First-principles data

Calculations on K$_{2}$SnI$_{6}$ (space group #14) with r2SCAN meta-GGA yield a shortest Sn nearest-neighbor distance of 2.880 angstrom.